Simulation summary

With r²SCAN-D4/SMD//B3LYP-D4, we obtain for the aqueous cleavage of the Si-O bond of Si(CH3)2-O in the ring Si(CH3)2O(SiH2O)3 (a cluster model of a low-k organosilicate) by F⁻ (3 extra explicit H2O, [etchant] = 1 M, associative pathway) (remark: this method missed its lab check; the change with temperature is unreliable) a log10(k<sub>Eyring</sub>/s⁻¹) per bond at 80 °C with 1 mol/L etchant of -0.1.